Relaxed structures from a DFT study of an ordered monolayer of the phosphonic acid C12H27O3P (R-PO(OH)2 → RPO3H* + H*, R = dodecyl, H* on a surface anion) on bare tetragonal SrTiO3(001), SrO-ended

They can include metastable forms, forms that only their symmetry keeps from distorting, and reference structures, such as a clean host or a free molecule. Many lattices were held, and may come from another functional. Learned potentials proposed many of the starting structures, and made any amorphous part.

A slab (36 C, 81 H, 37 O, 3 P, 12 Sr and 8 Ti atoms), relaxed in rev-vdW-DF2 with the first 20 atoms held:
177
Lattice="5.5023 0 0 0 11.0046 0 0 0 48" pbc="T T F"
O 5.495 0.001 1
O 2.754 2.752 1
O 5.495 5.503 1
O 2.754 8.255 1
Sr 2.751 0.003 1.193
Sr 5.499 2.754 1.193
Sr 2.751 5.505 1.193
Sr 5.499 8.256 1.193
Ti 5.501 0.002 2.918
Ti 2.749 2.753 2.918
Ti 5.501 5.505 2.918
Ti 2.749 8.256 2.918
O 4.061 1.313 2.957
O 1.31 1.441 2.95
O 4.188 4.064 2.958
O 1.437 4.192 2.951
O 4.061 6.816 2.957
O 1.31 6.943 2.95
O 4.188 9.567 2.958
O 1.437 9.694 2.951
O 2.702 2.846 4.93
O 0.043 10.954 4.895
Sr 5.481 2.714 4.973
O 0.085 5.521 4.994
Sr 2.759 5.492 4.997
O 2.673 8.231 4.99
Sr 0.01 8.3 5.015
Sr 2.722 10.986 4.984
O 3.979 1.273 6.73
Ti 2.754 2.742 6.844
O 1.241 1.548 6.855
O 4.281 4 6.921
Ti 0.01 5.511 6.914
O 3.987 6.74 6.899
Ti 2.769 8.282 6.891
O 4.242 9.481 6.896
Ti 5.493 0.078 6.979
O 1.514 9.749 7.04
O 1.561 4.284 7.08
O 1.245 7.023 7.155
O 5.36 0.118 8.773
O 2.933 2.457 8.872
O 5.29 5.391 8.937
Sr 2.808 5.548 8.948
O 3.026 8.34 9.046
Sr 0.047 8.517 8.994
Sr 5.443 2.771 9.148
Sr 2.774 10.964 9.127
H 2.462 2.934 9.603
H 0.279 5.801 9.69
H 2.591 8.047 9.881
O 1.325 6.837 10.615
O 1.681 3.815 10.776
O 1.258 10.124 11.011
O 4.132 4.144 11.134
O 4.217 10.149 11.226
O 5.433 1.352 11.312
H 4.293 9.154 11.5
P 0.1 10.876 11.649
H 4.037 1.69 11.691
P 2.853 3.515 11.719
O 4.75 7.736 11.693
O 3.03 1.938 11.81
H 5.093 4.963 11.99
P 0.544 6.968 11.955
O 0.194 5.566 12.582
H 2.693 7.223 12.838
H 1.83 8.738 12.861
C 1.724 7.672 13.128
C 2.671 4.065 13.423
H 2.702 5.165 13.407
C 0.04 10.733 13.46
H 4.581 0.204 13.736
H 5.441 9.664 13.717
H 4.76 3.518 13.754
H 1.675 3.781 13.802
H 2.149 10.935 13.931
H 1.252 1.447 13.953
C 1.185 0.381 14.234
C 3.805 3.515 14.308
H 3.597 2.461 14.562
C 1.495 7.479 14.63
H 1.343 6.407 14.855
H 3.615 7.514 15.028
H 0.574 7.994 14.962
H 2.835 9.085 15.19
H 4.18 5.396 15.278
C 2.702 8.009 15.413
C 3.971 4.351 15.576
C 0.995 0.251 15.748
H 0.539 3.846 15.941
H 0.037 0.726 16.037
H 0.895 10.187 16.019
H 3.013 4.374 16.134
H 3.098 0.448 16.204
H 2.186 1.959 16.335
C 5.086 3.87 16.502
C 2.135 0.874 16.552
H 4.889 2.828 16.82
C 2.624 7.812 16.925
H 2.537 6.731 17.155
H 4.76 7.931 17.242
H 1.702 8.285 17.317
H 5.455 5.798 17.404
H 3.919 9.474 17.416
C 3.84 8.394 17.65
C 5.242 4.762 17.733
C 2.021 0.674 18.064
H 1.801 4.27 18.171
H 4.274 4.809 18.272
H 1.951 10.597 18.292
H 4.141 0.838 18.444
H 1.075 1.122 18.425
H 3.261 2.365 18.593
C 0.83 4.311 18.703
C 3.199 1.283 18.824
H 0.621 3.278 19.04
C 3.813 8.206 19.166
H 3.774 7.124 19.404
H 0.444 8.409 19.455
H 1.172 6.259 19.578
H 2.879 8.644 19.574
H 5.05 9.921 19.628
C 0.959 5.227 19.92
C 5.014 8.84 19.869
C 3.133 1.099 20.339
H 3.015 4.74 20.384
H 5.486 5.275 20.444
H 3.068 0.021 20.581
H 5.263 1.252 20.682
H 2.198 1.553 20.723
H 4.399 2.79 20.813
C 2.04 4.791 20.908
C 4.33 1.714 21.065
H 1.827 3.763 21.258
C 5.006 8.659 21.387
H 4.996 7.577 21.628
H 1.632 8.916 21.658
H 2.382 6.75 21.758
H 4.064 9.073 21.799
H 0.701 10.404 21.836
C 2.164 5.723 22.112
C 0.693 9.324 22.079
C 4.273 1.553 22.583
H 4.214 5.223 22.587
H 1.186 5.781 22.631
H 4.191 0.478 22.835
H 0.902 1.677 22.926
H 3.345 2.025 22.963
H 0.061 3.227 23.056
C 3.239 5.297 23.111
C 5.478 2.152 23.307
H 3.016 4.277 23.481
C 0.708 9.145 23.597
H 0.71 8.065 23.841
H 2.837 9.414 23.829
H 3.606 7.265 23.915
H 5.273 9.552 24.028
H 1.901 10.896 24.017
C 3.378 6.253 24.295
C 1.906 9.819 24.267
C 5.415 1.991 24.826
H 5.436 5.736 24.799
H 2.404 6.334 24.813
H 5.29 0.92 25.073
H 2.059 2.013 25.218
H 4.507 2.497 25.205
H 1.287 3.614 25.314
C 4.454 5.826 25.293
C 1.147 2.543 25.539
H 4.217 4.846 25.739
C 1.935 9.64 25.783
H 4.56 6.554 26.113
H 1.983 8.572 26.054
H 2.807 10.141 26.234
H 1.029 10.061 26.25
H 1.068 2.438 26.633

A slab (28 O, 12 Sr and 8 Ti atoms), relaxed in rev-vdW-DF2 with the first 20 atoms held:
48
Lattice="5.5023 0 0 0 11.0046 0 0 0 48" pbc="T T F"
O 5.495 0.001 1
O 2.754 2.752 1
O 5.495 5.503 1
O 2.754 8.255 1
Sr 2.751 0.003 1.193
Sr 5.499 2.754 1.193
Sr 2.751 5.505 1.193
Sr 5.499 8.256 1.193
Ti 5.501 0.002 2.918
Ti 2.749 2.753 2.918
Ti 5.501 5.505 2.918
Ti 2.749 8.256 2.918
O 4.061 1.313 2.957
O 1.31 1.441 2.95
O 4.188 4.064 2.958
O 1.437 4.192 2.951
O 4.061 6.816 2.957
O 1.31 6.943 2.95
O 4.188 9.567 2.958
O 1.437 9.694 2.951
O 0.001 0.004 4.942
Sr 2.749 0.003 4.938
O 2.744 2.753 4.944
Sr 5.5 2.755 4.938
O 0.002 5.504 4.943
Sr 2.749 5.505 4.939
Sr 0 8.253 4.937
O 2.743 8.253 4.942
O 1.525 1.225 6.926
O 4.278 1.532 6.923
O 1.221 3.979 6.929
O 3.971 4.282 6.921
O 1.522 6.729 6.926
O 4.274 7.032 6.919
O 1.221 9.481 6.921
O 3.97 9.784 6.918
Ti 0.001 0.004 6.955
Ti 2.751 2.756 6.958
Ti 0.001 5.506 6.958
Ti 2.752 8.258 6.954
Sr 5.5 2.752 8.732
Sr 2.752 5.506 8.729
Sr 5.501 8.256 8.729
Sr 2.749 11.003 8.729
O 2.752 2.755 8.898
O 5.492 5.507 8.898
O 2.75 8.259 8.896
O 5.5 11.003 8.897

A slab (36 C, 81 H, 37 O, 3 P, 12 Sr and 8 Ti atoms), relaxed in rev-vdW-DF2 with the first 20 atoms held:
177
Lattice="5.5023 0 0 0 11.0046 0 0 0 48" pbc="T T F"
O 5.495 0.001 1
O 2.754 2.752 1
O 5.495 5.503 1
O 2.754 8.255 1
Sr 2.751 0.003 1.193
Sr 5.499 2.754 1.193
Sr 2.751 5.505 1.193
Sr 5.499 8.256 1.193
Ti 5.501 0.002 2.918
Ti 2.749 2.753 2.918
Ti 5.501 5.505 2.918
Ti 2.749 8.256 2.918
O 4.061 1.313 2.957
O 1.31 1.441 2.95
O 4.188 4.064 2.958
O 1.437 4.192 2.951
O 4.061 6.816 2.957
O 1.31 6.943 2.95
O 4.188 9.567 2.958
O 1.437 9.694 2.951
O 2.7 2.7 4.894
O 0.047 5.597 4.931
Sr 2.739 0.045 5.015
Sr 0.025 2.739 4.98
Sr 2.763 5.464 4.972
Sr 5.492 8.238 4.995
O 2.653 8.27 4.996
O 0.079 10.981 4.988
O 4.265 4.024 6.727
Ti 5.481 0.035 6.884
O 4.015 1.237 6.89
O 1.492 4.288 6.853
Ti 5.488 5.497 6.852
O 3.974 6.757 6.904
Ti 2.745 8.255 6.917
O 4.249 9.501 6.887
O 1.237 1.485 7.039
Ti 2.755 2.834 6.975
O 1.193 7.024 7.093
O 1.492 9.761 7.172
O 2.878 2.871 8.769
O 5.303 5.2 8.878
Sr 5.479 8.363 8.916
O 5.201 0.072 9.046
Sr 2.694 0.261 8.998
O 2.994 8.114 8.955
Sr 5.463 2.706 9.088
Sr 2.754 5.501 9.191
H 0.182 5.762 9.604
H 2.508 8.551 9.699
H 0.157 10.856 9.891
O 1.472 9.606 10.607
O 0.822 6.722 10.781
O 1.424 1.661 10.975
O 3.938 2.008 11.176
O 2.293 4.043 11.253
O 3.845 6.608 11.253
H 3.945 1.027 11.491
P 2.478 2.571 11.607
H 0.84 4.399 11.712
P 5.237 6.25 11.767
O 3.496 10.545 11.769
O 5.364 4.664 11.887
H 3.015 7.648 12.02
P 2.203 9.751 11.973
O 2.526 8.342 12.609
H 0.035 9.963 12.83
H 0.872 0.482 12.896
C 0.993 10.42 13.138
C 2.626 2.468 13.418
C 5.386 6.88 13.448
H 5.248 7.973 13.392
H 3.565 3.018 13.62
H 2.813 1.414 13.689
H 3.349 6.221 13.846
H 0.908 6.704 13.817
H 0.522 2.6 13.965
H 1.384 4.139 13.995
C 1.487 3.067 14.242
C 4.32 6.263 14.371
H 4.591 5.218 14.605
C 1.216 10.2 14.636
H 1.376 9.126 14.842
H 4.598 10.201 15.036
H 2.132 10.718 14.98
H 5.354 0.776 15.216
H 3.927 8.123 15.374
C 0.002 10.704 15.425
C 1.715 2.922 15.75
C 4.155 7.076 15.653
H 1.837 1.853 16.008
H 2.67 3.413 16.024
H 2.095 6.537 16.024
H 5.117 3.086 16.227
H 5.118 7.105 16.203
H 0.507 4.608 16.363
C 0.575 3.522 16.572
C 3.053 6.565 16.58
H 3.267 5.522 16.882
C 0.087 10.492 16.936
H 0.192 9.411 17.155
H 3.453 10.575 17.261
H 1.004 10.975 17.329
H 4.271 1.124 17.449
H 2.683 8.479 17.51
C 4.368 0.043 17.67
C 2.893 7.439 17.825
C 0.701 3.312 18.081
H 0.828 6.948 18.246
H 0.783 2.23 18.301
H 1.644 3.769 18.441
H 3.859 7.476 18.369
H 4.082 3.453 18.465
H 4.948 4.986 18.627
C 5.02 3.903 18.848
C 1.796 6.977 18.784
H 1.998 5.938 19.107
C 4.403 10.845 19.185
H 4.458 9.762 19.411
H 2.267 0.016 19.479
H 5.332 0.287 19.593
H 3.148 1.534 19.675
H 1.464 8.915 19.684
C 3.196 0.45 19.899
C 1.664 7.876 20.013
C 5.089 3.707 20.362
H 5.1 7.411 20.458
H 2.636 7.909 20.546
H 5.167 2.627 20.594
H 2.957 3.829 20.702
H 0.515 4.169 20.75
H 3.8 5.377 20.847
C 0.572 7.437 20.987
C 3.882 4.3 21.091
H 0.768 6.399 21.317
C 3.207 0.245 21.413
H 3.22 10.165 21.638
H 1.078 0.487 21.695
H 4.148 0.655 21.831
H 2.002 1.979 21.886
H 0.247 9.381 21.876
C 2.016 0.896 22.117
C 0.458 8.347 22.21
C 3.937 4.129 22.608
H 3.906 7.86 22.685
H 1.438 8.386 22.726
H 4.03 3.054 22.854
H 1.803 4.224 22.946
H 4.857 4.609 22.995
H 2.623 5.785 23.083
C 4.884 7.91 23.204
C 2.721 4.709 23.331
H 5.098 6.879 23.549
C 2.009 0.701 23.633
H 5.383 0.956 23.881
H 2.012 10.623 23.866
H 2.947 1.107 24.064
H 0.809 2.441 24.076
H 4.54 9.861 24.057
C 0.812 1.363 24.316
C 4.766 8.839 24.411
C 2.782 4.544 24.85
H 2.711 8.32 24.926
H 0.245 8.901 24.919
H 2.918 3.474 25.093
H 0.634 4.541 25.234
H 3.682 5.059 25.233
H 1.387 6.15 25.339
C 3.699 8.396 25.411
C 1.539 5.08 25.56
C 0.795 1.171 25.831
H 3.937 7.405 25.833
H 0.761 0.101 26.094
H 3.606 9.106 26.249
H 1.7 1.599 26.295
H 5.422 1.658 26.292
H 1.615 4.972 26.654

A slab (36 C, 81 H, 37 O, 3 P, 12 Sr and 8 Ti atoms), relaxed in rev-vdW-DF2 with the first 20 atoms held:
177
Lattice="5.5023 0 0 0 11.0046 0 0 0 48" pbc="T T F"
O 5.495 0.001 1
O 2.754 2.752 1
O 5.495 5.503 1
O 2.754 8.255 1
Sr 2.751 0.003 1.193
Sr 5.499 2.754 1.193
Sr 2.751 5.505 1.193
Sr 5.499 8.256 1.193
Ti 5.501 0.002 2.918
Ti 2.749 2.753 2.918
Ti 5.501 5.505 2.918
Ti 2.749 8.256 2.918
O 4.061 1.313 2.957
O 1.31 1.441 2.95
O 4.188 4.064 2.958
O 1.437 4.192 2.951
O 4.061 6.816 2.957
O 1.31 6.943 2.95
O 4.188 9.567 2.958
O 1.437 9.694 2.951
O 2.711 2.654 4.928
O 0.043 5.542 4.894
Sr 2.752 0.008 4.995
Sr 5.476 2.801 4.968
Sr 2.721 5.53 4.987
Sr 0.004 8.211 5.007
O 2.679 8.285 4.982
O 0.082 10.997 4.997
O 3.983 4.224 6.739
Ti 2.734 2.794 6.835
O 1.231 3.955 6.845
Ti 5.501 0.014 6.9
O 4.288 1.504 6.943
O 4.254 7.022 6.875
Ti 2.754 8.217 6.897
O 4.015 9.774 6.901
Ti 5.482 5.457 6.998
O 1.505 6.767 7.03
O 1.547 1.233 7.06
O 1.263 9.51 7.149
O 5.367 5.332 8.794
O 2.91 2.988 8.861
O 3.033 8.208 8.941
Sr 2.792 10.977 8.869
O 5.293 0.175 9.04
Sr 0.012 8.075 8.976
Sr 5.441 2.784 9.064
Sr 2.807 5.566 9.305
H 2.454 2.533 9.614
H 2.496 8.479 9.726
H 0.216 10.772 9.83
O 1.459 9.589 10.601
O 1.209 6.775 10.838
O 1.672 1.882 10.975
O 4.191 6.781 11.096
O 4.159 2.078 11.378
H 4.068 1.058 11.497
O 2.634 4.163 11.518
O 3.518 10.603 11.615
H 1.05 4.416 11.678
O 0.061 4.672 11.68
P 0.026 6.274 11.652
P 2.715 2.67 11.797
P 2.266 9.777 11.917
H 3.227 7.758 11.984
O 2.703 8.406 12.577
H 0.108 9.964 12.774
H 0.934 0.491 12.871
C 1.059 10.424 13.102
C 0.087 6.777 13.384
H 5.497 7.876 13.384
C 2.7 2.423 13.59
H 3.524 6.128 13.646
H 2.825 1.348 13.803
H 1.086 6.546 13.793
H 3.638 2.918 13.91
H 0.568 2.576 13.995
H 1.447 4.104 14.106
C 4.462 6.161 14.229
C 1.516 3.028 14.345
H 4.709 5.111 14.469
C 1.249 10.18 14.602
H 1.424 9.104 14.787
H 4.622 10.121 14.948
H 2.144 10.705 14.984
H 5.334 0.714 15.165
H 3.977 8.004 15.219
C 0.003 10.643 15.366
C 4.236 6.967 15.507
C 1.654 2.853 15.861
H 2.189 6.354 15.858
H 1.743 1.778 16.106
H 5.186 7.033 16.075
H 2.602 3.319 16.193
H 5.039 3.044 16.256
H 0.446 4.551 16.439
C 3.14 6.425 16.423
C 0.489 3.463 16.64
H 3.389 5.394 16.74
C 0.054 10.417 16.876
H 0.167 9.334 17.086
H 3.414 10.464 17.165
H 2.686 8.334 17.321
H 0.956 10.907 17.295
H 4.202 1.027 17.363
C 4.313 10.952 17.588
C 2.938 7.308 17.654
C 0.564 3.234 18.149
H 0.896 6.734 18.086
H 3.901 7.395 18.197
H 0.605 2.148 18.359
H 3.943 3.442 18.498
H 1.512 3.655 18.537
C 1.863 6.819 18.622
H 4.857 4.945 18.688
C 4.889 3.858 18.9
H 2.112 5.799 18.971
C 4.327 10.754 19.104
H 4.385 9.671 19.334
H 2.187 10.919 19.379
H 5.248 0.201 19.524
H 1.453 8.764 19.47
H 3.058 1.439 19.57
C 3.109 0.357 19.802
C 1.695 7.744 19.827
H 5.153 7.207 20.289
C 4.931 3.644 20.412
H 2.666 7.83 20.357
H 4.953 2.56 20.634
H 2.805 3.869 20.742
H 0.376 4.055 20.813
C 0.622 7.292 20.817
H 3.723 5.372 20.91
C 3.751 4.289 21.141
H 0.862 6.275 21.183
C 3.109 0.165 21.319
H 0.981 0.44 21.582
H 0.231 9.255 21.635
H 3.11 10.086 21.553
H 4.052 0.569 21.739
H 1.927 1.918 21.777
C 1.922 0.836 22.011
C 0.47 8.239 22.006
H 3.93 7.71 22.485
H 1.444 8.328 22.528
C 3.793 4.095 22.655
H 3.842 3.013 22.885
H 1.665 4.271 22.988
C 4.903 7.806 23.008
H 4.731 4.53 23.051
H 2.547 5.794 23.164
C 2.601 4.71 23.387
H 5.144 6.795 23.391
C 1.895 0.644 23.528
H 5.272 0.95 23.739
H 4.495 9.776 23.79
H 1.874 10.567 23.762
H 2.835 1.033 23.969
H 0.73 2.411 23.96
C 0.703 1.332 24.194
C 4.748 8.773 24.182
H 2.703 8.218 24.702
H 0.22 8.881 24.694
C 2.65 4.506 24.902
H 2.756 3.426 25.118
C 3.686 8.335 25.19
H 0.501 4.547 25.274
H 3.561 4.987 25.302
H 1.292 6.134 25.422
C 1.417 5.056 25.619
H 3.948 7.365 25.645
C 0.648 1.132 25.708
H 0.58 0.062 25.963
H 3.569 9.07 26.003
H 1.554 1.533 26.194
H 5.279 1.642 26.152
H 1.484 4.919 26.71

A slab (36 C, 81 H, 37 O, 3 P, 12 Sr and 8 Ti atoms), relaxed in rev-vdW-DF2 with the first 20 atoms held:
177
Lattice="5.5023 0 0 0 11.0046 0 0 0 48" pbc="T T F"
O 5.495 0.001 1
O 2.754 2.752 1
O 5.495 5.503 1
O 2.754 8.255 1
Sr 2.751 0.003 1.193
Sr 5.499 2.754 1.193
Sr 2.751 5.505 1.193
Sr 5.499 8.256 1.193
Ti 5.501 0.002 2.918
Ti 2.749 2.753 2.918
Ti 5.501 5.505 2.918
Ti 2.749 8.256 2.918
O 4.061 1.313 2.957
O 1.31 1.441 2.95
O 4.188 4.064 2.958
O 1.437 4.192 2.951
O 4.061 6.816 2.957
O 1.31 6.943 2.95
O 4.188 9.567 2.958
O 1.437 9.694 2.951
O 2.726 8.206 4.948
O 0.022 10.98 4.872
Sr 5.5 2.7 4.978
O 2.752 2.886 4.965
O 5.493 5.441 5.026
Sr 2.732 5.517 5.023
Sr 0.013 8.318 4.985
Sr 2.751 11.002 4.998
O 4.095 1.362 6.748
O 1.313 1.471 6.814
Ti 2.764 8.318 6.848
O 4.181 9.556 6.823
Ti 2.775 2.704 6.877
Ti 5.489 5.482 6.931
O 1.417 9.658 6.872
Ti 0.017 0.042 6.986
O 4.047 6.82 6.955
O 1.316 6.942 7.006
O 1.445 4.202 7.106
O 4.181 4.068 7.188
Sr 0.021 8.351 8.788
O 5.43 11 8.79
O 2.674 2.324 8.906
Sr 2.682 5.652 8.895
O 0.041 5.77 9.023
O 2.883 8.464 8.995
Sr 0.142 2.668 9.063
H 3.081 2.98 9.522
Sr 2.924 10.944 9.565
H 5.23 5.331 9.842
H 2.641 8.05 9.878
O 3.877 4.082 10.588
O 1.411 4.003 11.039
O 2.069 7 11.004
O 5.099 1.454 11.204
O 5.207 7.934 11.235
O 1.357 10.555 11.387
P 2.798 3.718 11.638
H 4.673 9.175 11.641
H 3.857 1.841 11.723
H 0.669 4.992 11.827
O 4.347 10.175 11.753
P 0.088 0.172 11.91
P 0.856 7.18 11.917
O 2.872 2.175 11.953
O 0.29 5.78 12.385
H 3.095 5.626 13.05
C 3.107 4.537 13.219
H 1.617 9.009 13.246
H 4.153 4.283 13.468
C 1.305 7.976 13.476
C 0.215 0.582 13.68
H 0.638 1.602 13.702
H 3.598 1.041 13.894
H 2.196 7.448 13.862
H 1.112 4.294 14.033
H 4.772 8.43 14.073
H 0.972 10.929 14.14
C 2.155 4.1 14.339
C 4.392 0.523 14.457
H 2.247 3.01 14.49
C 0.152 7.903 14.484
H 4.063 10.476 14.535
H 5.348 6.846 14.595
H 2.507 5.904 15.501
C 2.407 4.815 15.672
H 4.724 2.216 15.766
H 0.737 9.537 15.798
C 4.496 1.135 15.857
C 0.474 8.464 15.868
H 2.362 1.388 16.142
H 3.371 4.481 16.104
H 0.325 4.928 16.211
H 1.369 7.956 16.279
H 5.352 0.689 16.4
H 3.891 8.728 16.355
C 3.222 0.95 16.685
C 1.269 4.562 16.663
H 1.135 3.47 16.793
C 4.794 8.282 16.818
H 3.001 10.873 16.774
H 4.574 7.2 16.916
H 1.614 6.298 17.919
H 3.494 2.653 17.998
C 1.441 5.21 18.038
C 3.305 1.564 18.085
H 5.198 9.967 18.117
C 4.985 8.884 18.207
H 1.171 1.758 18.404
H 4.828 5.393 18.438
H 2.349 4.807 18.529
H 4.182 1.145 18.616
H 2.87 9.104 18.587
H 0.374 8.436 18.69
C 2.049 1.332 18.928
C 0.225 4.982 18.939
H 1.855 0.244 19.004
H 0.044 3.893 19.035
C 3.758 8.676 19.095
H 3.557 7.591 19.188
H 0.534 6.683 20.246
C 2.138 1.929 20.334
H 2.335 3.017 20.258
C 0.343 5.595 20.334
H 4.081 10.375 20.398
C 3.882 9.289 20.488
H 0.007 2.137 20.655
H 3.717 5.796 20.67
H 1.757 9.506 20.825
H 3.013 1.498 20.859
H 1.227 5.172 20.851
H 4.763 8.859 21.004
H 0.679 0.613 21.245
C 0.882 1.7 21.176
C 4.597 5.368 21.19
H 4.401 4.28 21.267
C 2.634 9.069 21.342
H 2.43 7.983 21.417
H 1.188 3.374 22.513
H 4.895 7.051 22.519
C 0.976 2.288 22.584
C 4.69 5.965 22.594
C 2.739 9.661 22.747
H 2.949 10.747 22.673
H 4.349 2.516 22.896
H 2.562 6.198 22.911
H 1.846 1.844 23.108
H 0.059 5.527 23.12
H 0.615 9.904 23.078
H 3.612 9.218 23.265
C 5.218 2.074 23.423
C 3.429 5.746 23.432
H 5.006 0.989 23.499
H 3.213 4.662 23.493
H 1.261 8.36 23.645
C 1.483 9.444 23.59
H 0.038 3.752 24.743
C 5.311 2.674 24.827
C 3.525 6.327 24.844
H 3.754 7.407 24.774
H 1.827 0.087 24.942
C 1.592 10.013 25.006
H 3.166 2.925 25.13
H 1.383 6.585 25.166
H 4.956 10.278 25.338
H 0.665 2.221 25.362
H 4.383 5.867 25.369
H 2.45 9.543 25.522
C 4.034 2.482 25.645
C 2.252 6.124 25.664
H 3.817 1.412 25.798
H 2.029 5.052 25.792
C 0.322 9.811 25.831
H 0.096 8.738 25.954
H 4.111 2.955 26.638
H 2.337 6.571 26.667
H 0.414 10.252 26.836

A slab (36 C, 81 H, 37 O, 3 P, 12 Sr and 8 Ti atoms), relaxed in rev-vdW-DF2 with the first 20 atoms held:
177
Lattice="5.5023 0 0 0 11.0046 0 0 0 48" pbc="T T F"
O 5.495 0.001 1
O 2.754 2.752 1
O 5.495 5.503 1
O 2.754 8.255 1
Sr 2.751 0.003 1.193
Sr 5.499 2.754 1.193
Sr 2.751 5.505 1.193
Sr 5.499 8.256 1.193
Ti 5.501 0.002 2.918
Ti 2.749 2.753 2.918
Ti 5.501 5.505 2.918
Ti 2.749 8.256 2.918
O 4.061 1.313 2.957
O 1.31 1.441 2.95
O 4.188 4.064 2.958
O 1.437 4.192 2.951
O 4.061 6.816 2.957
O 1.31 6.943 2.95
O 4.188 9.567 2.958
O 1.437 9.694 2.951
O 2.724 8.208 4.946
O 0.023 10.977 4.87
Sr 5.501 2.701 4.973
O 2.751 2.889 4.96
O 5.492 5.441 5.023
Sr 2.732 5.517 5.019
Sr 0.011 8.315 4.984
Sr 2.75 10.999 4.993
O 4.096 1.363 6.736
O 1.314 1.47 6.807
Ti 2.763 8.316 6.847
O 4.179 9.557 6.82
Ti 2.775 2.701 6.87
Ti 5.489 5.48 6.927
O 4.047 6.821 6.95
O 1.417 9.658 6.875
Ti 0.016 0.041 6.98
O 1.316 6.943 7.001
O 1.445 4.202 7.099
O 4.182 4.068 7.183
O 5.427 0.002 8.784
Sr 0.02 8.351 8.779
O 2.679 2.319 8.895
Sr 2.68 5.646 8.886
O 0.043 5.771 9.017
O 2.88 8.458 8.993
Sr 0.145 2.664 9.052
H 3.088 2.976 9.508
Sr 2.923 10.94 9.551
H 5.225 5.328 9.831
H 2.641 8.041 9.877
O 3.89 4.077 10.572
O 1.425 3.997 11.02
O 2.089 6.988 11.003
O 5.126 1.457 11.209
O 5.227 7.93 11.226
O 1.372 10.547 11.38
P 2.811 3.706 11.62
H 4.687 9.169 11.619
H 3.882 1.834 11.707
O 4.359 10.171 11.722
H 0.681 4.984 11.812
P 0.101 0.162 11.9
O 2.888 2.162 11.926
P 0.872 7.17 11.909
O 0.301 5.771 12.372
H 3.104 5.606 13.041
C 3.116 4.517 13.205
H 1.637 8.995 13.239
H 4.16 4.261 13.459
C 1.317 7.965 13.469
C 0.217 0.549 13.675
H 0.656 1.562 13.712
H 3.602 1.033 13.866
H 2.202 7.432 13.862
H 1.115 4.264 13.998
H 4.783 8.434 14.051
H 0.957 10.878 14.135
C 2.154 4.075 14.315
C 4.385 0.504 14.436
H 2.249 2.985 14.465
C 0.155 7.899 14.468
H 4.042 10.461 14.508
H 5.341 6.845 14.572
H 2.49 5.878 15.482
C 2.389 4.789 15.652
C 4.484 1.112 15.838
H 4.72 2.192 15.751
H 0.739 9.523 15.796
C 0.467 8.452 15.857
H 2.352 1.38 16.114
H 3.349 4.457 16.095
H 0.303 4.906 16.17
H 1.352 7.935 16.276
H 3.881 8.732 16.319
H 5.335 0.658 16.384
C 1.241 4.535 16.63
C 3.206 0.932 16.659
H 2.975 10.856 16.742
H 1.102 3.443 16.754
C 4.773 8.275 16.791
H 4.543 7.195 16.879
H 1.587 6.263 17.895
H 3.487 2.626 17.979
C 1.404 5.176 18.008
C 3.287 1.539 18.061
H 5.176 9.948 18.106
C 4.953 8.866 18.187
H 1.155 1.753 18.37
H 4.789 5.381 18.392
H 2.303 4.764 18.507
H 2.837 9.103 18.547
H 4.158 1.11 18.595
H 0.333 8.408 18.676
C 2.026 1.315 18.896
C 0.177 4.956 18.897
H 1.821 0.228 18.964
H 5.485 3.869 18.984
H 3.503 7.578 19.14
C 3.716 8.662 19.059
H 2.319 2.989 20.238
H 0.496 6.644 20.218
C 2.113 1.902 20.305
C 0.293 5.558 20.298
H 4.044 10.343 20.383
C 3.833 9.258 20.46
H 5.485 2.125 20.616
H 3.668 5.783 20.63
H 2.982 1.461 20.832
H 1.169 5.121 20.816
H 1.708 9.498 20.785
H 4.705 8.813 20.978
C 0.851 1.677 21.138
C 4.541 5.337 21.147
H 0.64 0.591 21.198
H 4.331 4.252 21.212
C 2.576 9.042 21.302
H 2.357 7.958 21.358
H 1.163 3.337 22.49
H 4.861 7.002 22.493
C 0.942 2.253 22.552
C 4.642 5.918 22.557
C 2.679 9.611 22.716
H 2.901 10.695 22.66
H 4.316 2.499 22.857
H 2.517 6.175 22.877
H 0.555 9.868 23.037
H 1.804 1.798 23.077
H 0.005 5.465 23.079
H 3.544 9.15 23.232
H 4.954 0.959 23.444
C 5.178 2.042 23.382
H 3.149 4.626 23.447
C 3.378 5.708 23.394
C 1.416 9.394 23.549
H 1.184 8.311 23.587
H 0.007 3.701 24.723
H 3.726 7.353 24.748
C 5.272 2.623 24.794
C 3.482 6.276 24.81
H 1.763 0.016 24.924
C 1.521 9.943 24.972
H 3.129 2.889 25.101
H 1.343 6.563 25.132
H 0.622 2.159 25.323
H 4.333 5.801 25.333
H 4.883 10.212 25.294
H 2.373 9.46 25.486
C 3.994 2.431 25.609
C 2.205 6.087 25.629
H 3.768 1.36 25.745
H 1.966 5.017 25.75
C 0.245 9.738 25.788
H 0.014 8.665 25.899
H 4.075 2.886 26.609
H 2.296 6.527 26.635
H 0.332 10.169 26.797
